[transition-state theory on r2SCAN+rVV10] non-crystalline SiO2 with 4.1 surface OH groups per square nanometer, reaction [C2F3O2]* + Hf(NMe2)4 → NMe2* + [C2F3O2]Hf(NMe2)3 (Hf(NMe2)4 = tetrakis(dimethylamido)hafnium) at a full inhibitor layer of CF3COOH (bound by CF3COOH + OH* → C2O2F3* + H2O; 3.4 per nm²), less one molecule per cell,, A = 1.45 nm², P = 10 Pa (remark: not checked against measurements; a higher saddle may lie on the way; an unconfirmed saddle; one patch of a glass that a learned potential made; the slab has a lower form; with estimated vibrations): kB T² d ln k/dT for the reaction from the adsorbed state at 250 °C = 0.10 eV, log10 A (s⁻¹), reaction from the adsorbed state, 250 °C = 9.9, log10(k/s⁻¹) from the adsorbed state at 250 °C = 8.9, log10 of the rate constant of the reverse reaction in s⁻¹ at 250 °C = 6.1, base-10 logarithm of the reactive sticking coefficient, 250 °C = -4.5
[transition-state theory on optB88-vdW//r2SCAN+rVV10] Ru(0001) precovered with one monolayer of H in threefold fcc hollows, reaction HfCl4 → HfCl3* + Cl*, A = 1.01 nm², P = 10 Pa (remark: r2SCAN+rVV10 missed its lab check on sticking probabilities; another reaction may be faster): kB T² d ln k/dT for the reaction from the adsorbed state at 250 °C = 1.14 eV, log10(k/s⁻¹) from the adsorbed state at 250 °C = 0.8, log10 of the rate constant of the reverse reaction in s⁻¹ at 250 °C = 6.6, log10 of the forward rate per site in s⁻¹ at 250 °C, ignoring the reverse reaction = -7.0
[transition-state theory on r2SCAN+rVV10] amorphous Si3N4 with surface densities of 4.3 NH2 and 4.3 NH per nm², reaction Mo(PhEt)2 → Mo(PhEt)* + PhEt (Mo(PhEt)2 = bis(ethylbenzene)molybdenum) at a full inhibitor layer of butanal (bound by butanal → C4H8O*; 0.9 per nm²), A = 1.16 nm², P = 10 Pa (remark: not checked against measurements; crowded by its periodic images; from a constrained structure, not a true saddle; its edge-sharing tetrahedra may be unusually reactive; one patch of a glass that a learned potential made; the slab has a lower form; with estimated vibrations): kB T² d ln k/dT for the reaction from the adsorbed state at 250 °C = 1.53 eV, log10 A (s⁻¹), reaction from the adsorbed state, 250 °C = 11.1, log10(k/s⁻¹) from the adsorbed state at 250 °C = -3.6
[transition-state theory on rev-vdW-DF2//r2SCAN+rVV10] clean a-Al2O3 surface, reaction MoO2Cl2 → MoO2Cl* + Cl* at a full inhibitor layer of (dimethylamino)trimethylsilane (bound by SiMe3(NMe2) → SiC4H12N* + CH3*; 0.9 per nm²), A = 1.11 nm², P = 10 Pa (remark: not checked against measurements; one patch of a glass that a learned potential made; with estimated vibrations): kB T² d ln k/dT for the reaction from the adsorbed state at 400 °C = 1.29 eV, log10(k/s⁻¹) from the adsorbed state at 400 °C = 3.5, log10 of the rate constant of the reverse reaction in s⁻¹ at 400 °C = 7.6, log10 of the forward rate per site in s⁻¹ at 400 °C, ignoring the reverse reaction = -0.3
[transition-state theory on ωB97M-V//r2SCAN+rVV10] non-crystalline HfO2 with 6.7 surface OH groups per square nanometer, reaction [C5H7O2]* + HfCp2Me2 → Me* + [C5H7O2]Hf(C5H5)2Me* (HfCp2Me2 = bis(cyclopentadienyl)dimethylhafnium) at a full inhibitor layer of acetylacetone (enol) (bound by Hacac + OH* → C5H7O2* + H2O; 3.3 per nm²), A = 1.19 nm², P = 10 Pa (remark: not checked against measurements; a higher saddle may lie on the way; an unconfirmed saddle; one patch of a glass that a learned potential made; with estimated vibrations): kB T² d ln k/dT for the reaction from the adsorbed state at 250 °C = 1.75 eV, log10(k/s⁻¹) from the adsorbed state at 250 °C = -5.6, log10 of the forward rate per site in s⁻¹ at 250 °C, ignoring the reverse reaction = -13.1
[transition-state theory on r2SCAN+rVV10] clean copper (111) surface, reaction [C2H3O2]* + HfCp2Cl2 → Cl* + [C2H3O2]Hf(C5H5)2Cl* (HfCp2Cl2 = dichlorobis(cyclopentadienyl)hafnium) at a full inhibitor layer of acetic acid (bound by AcOH → C2H3O2* + ½ H2; 6.7 per nm²), A = 1.48 nm², P = 10 Pa (remark: not checked against measurements; a higher saddle may lie on the way; a surface atom is drawn up, over an unknown barrier; an unconfirmed saddle; with estimated vibrations): kB T² d ln k/dT for the reaction from the adsorbed state at 250 °C = 1.30 eV, log10 A (s⁻¹), reaction from the adsorbed state, 250 °C = 12.6, log10(k/s⁻¹) from the adsorbed state at 250 °C = 0.1, log10 of the rate constant of the reverse reaction in s⁻¹ at 250 °C = 10.7, log10 of the forward rate per site in s⁻¹ at 250 °C, ignoring the reverse reaction = -10.5